## Ca2CoVO6 (space group P21/c)
r2SCAN+U results
remark: without LO-TO splitting
ω_max(Γ): 800 1/cm

## CdZn3Si4As8 (space group P-4)
r2SCANh results
remark: without LO-TO splitting
ω_max(Γ): 423 1/cm

## NaAl(CN2)2 (space group Pbcn)
B3LYP results
remark: without LO-TO splitting
ω_max(Γ): 2301 1/cm

## CsHgScSeS2 (space group Cmcm)
HSEsol results
remark: without LO-TO splitting
ω_max(Γ): 327 1/cm

## In7AlAs8 (space group F-43m)
r2SCAN+rVV10 results
remark: without LO-TO splitting
ω_max(Γ): 322 1/cm

## Ra3SiO (space group Pnma)
r2SCAN results
remark: without LO-TO splitting
ω_max(Γ): 275 1/cm

## BaHf2SnS6 (space group Pmn21)
HSEsol results
remark: without LO-TO splitting
ω_max(Γ): 351 1/cm

## Ca4HfTi3Si4O20 (space group P-1)
PBE0 results
remark: without LO-TO splitting
ω_max(Γ): 1045 1/cm

## Ti3Sn2O10 (space group Cmm2)
HSE06 results
remark: without LO-TO splitting
ω_max(Γ): 806 1/cm

## NaBiS2 (sodium bismuth sulfide) (space group C2/c)
r2SCAN results
remark: without LO-TO splitting
ω_max(Γ): 232 1/cm

## Hf3ZrO8 (space group P1)
r2SCAN results
remark: without LO-TO splitting
ω_max(Γ): 765 1/cm

## BiGaO3 (space group Pmc21)
r2SCAN results
remark: without LO-TO splitting
ω_max(Γ): 691 1/cm

## K2CdSnTeSeS2 (space group Cm)
r2SCANh results
remark: without LO-TO splitting
ω_max(Γ): 340 1/cm

## Mg2AlTaN4 (space group Pmn21)
r2SCAN results
remark: without LO-TO splitting
ω_max(Γ): 848 1/cm

## LaSbS3 (space group P21/c)
r2SCANh results
remark: without LO-TO splitting
ω_max(Γ): 367 1/cm

## MgAlF5 (space group C2/c)
r2SCAN results
remark: without LO-TO splitting
ω_max(Γ): 762 1/cm

## Na2BiSbSe4 (space group Cm)
r2SCAN results
remark: without LO-TO splitting
ω_max(Γ): 209 1/cm

## chalcopyrite BeSiAs2 (space group I-42d)
r2SCAN results
remark: without LO-TO splitting
ω_max(Γ): 553 1/cm

## K2HfO3 (space group Cmcm)
r2SCAN0 results
remark: without LO-TO splitting
ω_max(Γ): 766 1/cm

## LiGaTiO4 (space group Imma)
r2SCANh results
remark: without LO-TO splitting
ω_max(Γ): 789 1/cm

## CsHgScSe3 (space group Cmcm)
HSEsol results
remark: without LO-TO splitting
ω_max(Γ): 254 1/cm

## ScAlO3 (scandium aluminate) (space group R3c)
r2SCAN results
remark: without LO-TO splitting
ω_max(Γ): 719 1/cm

## MnV5O12 (space group C2)
r2SCAN+U results
remark: without LO-TO splitting
ω_max(Γ): 796 1/cm

## pyrochlore La2Ti2O7 (space group Fd-3m)
r2SCAN results
remark: without LO-TO splitting
ω_max(Γ): 716 1/cm

## YNbO4 (space group P2/c)
r2SCAN results
remark: without LO-TO splitting
ω_max(Γ): 805 1/cm
experimental value: YNbO4 (M fergusonite (monoclinic), C2/c): highest zone-centre phonon 832 cm⁻¹ (Raman-active modes only, Raman spectroscopy)

## SrC2O2N2 (space group R3c)
r2SCANh results
remark: without LO-TO splitting
ω_max(Γ): 1601 1/cm

## YSc(BO3)2 (space group R-3)
r2SCAN results
remark: without LO-TO splitting
ω_max(Γ): 1241 1/cm

## MgTa2O6 (magnesium tantalate) (space group P42/mnm)
r2SCAN results
remark: without LO-TO splitting
ω_max(Γ): 891 1/cm

## AgSi2As3 (space group Cmc21)
HSEsol results
remark: without LO-TO splitting
ω_max(Γ): 423 1/cm

## NaTiOF3 (space group Ama2)
r2SCANh results
remark: without LO-TO splitting
ω_max(Γ): 713 1/cm

## CaAlAsO4 (space group Ccc2)
r2SCAN results
remark: without LO-TO splitting
ω_max(Γ): 829 1/cm

## LiAgTiO3 (space group C2/m)
HSE06 results
remark: without LO-TO splitting
ω_max(Γ): 752 1/cm